DFT results

Within DFT-r2SCAN, a (0001) slab of rhombohedral Y2Zr3Zn2 [R3m] (top layer half a plane of Zn, then Y) is found to have an E_vac − EF of 3.03 eV. A F-for-O substitution in M-type LuTaO4 (site 8f at 0.16 0.29 0.66, in the growth that favours it most) was studied in r²SCAN with HSE06 band edges, where its midgap formation energy equals -0.59 eV. A (10-10) slab of α-Zr [P6_3/mmc] (top layer Zr, then Zr) was studied in DFT-r2SCAN, where its E_vac − EF equals 3.75 eV. When Zr (P63/mmc) is measured, the work function is 4.21 eV (polycrystal, thermionic). The H interstitial in inverse perovskite Sr3SnO was studied in r²SCAN+rVV10 with HSE06 band edges (remark: further charges may be stable), where its transition level ε(1+/1-) measured from the VBM equals 0.09 eV and its transition level ε(1+/1-) measured down from the CBM equals 0.07 eV. Within DFT-HSE06, a (011) slab of monoclinic LiYSiO4 [P2_1/c] (top layer Li, then O, from the bulk band edges) is found to have an electron affinity (EA) of -0.13 eV. The H interstitial in trigonal Tb2SiCl2 [P-3m1] (in the growth that favours it most) was studied in r²SCAN+rVV10 with HSE06 band edges, where its midgap formation energy equals 0.98 eV. The H interstitial in PrInO3 perovskite was studied in r²SCAN with HSE06 band edges (remark: 4f levels left out), where its transition level ε(1+/1-) measured from the VBM equals 3.85 eV and its transition level ε(1+/1-) measured down from the CBM equals 0.36 eV. Within DFT-r2SCAN, a (100) slab of monoclinic Gd5Ru2 [C2/c] (top layer Gd, then Ru) is found to have a direction-averaged surface stress (tensile positive) of 1.2 N/m. A (0001) slab of hexagonal BaZn(CO3)F2 [P6_3/m] (top layer ZnCO3, then F, from the bulk band edges) was studied in DFT-HSE06, where its ionization potential (IP) equals 7.93 eV. Within DFT-r2SCAN, a (02-21) slab of rhombohedral Sr3CaRhO6 [R-3c] (top layer O (out of SrCaO2), then O and Sr, from the bulk band edges) is found to have an ionization potential (IP) of 3.76 eV. A Zn-on-Cu antisite in tetragonal CuZn2InSe4 [I-42m] was studied in r²SCAN with HSE06 band edges, where its transition level ε(1+/0) measured from the VBM equals 1.42 eV and its transition level ε(1+/0) measured down from the CBM equals 0.01 eV. Within r²SCAN with HSE06 band edges, interstitial O in Y2MoO3(SeO3)3 [P-1] (in the growth that favours it most) (remark: further charges may be stable) is found to have a defect formation energy of the +1 charge state for EF at the valence band edge of 1.67 eV and a defect formation energy of the -2 charge state for EF at the valence band edge of 7.68 eV.